Calculated properties

tetragonal CrMn2Fe5 (I4/mmm) by r2SCAN => site moments (Cr) -2.80 μB, site moments (Mn) 3.08 μB
rhombohedral Ir3Ga4 (R-3m) by r2SCAN => mean Bader basin volume (Ir) 19.4 Å³, mean Bader basin volume (Ga) 11.8 Å³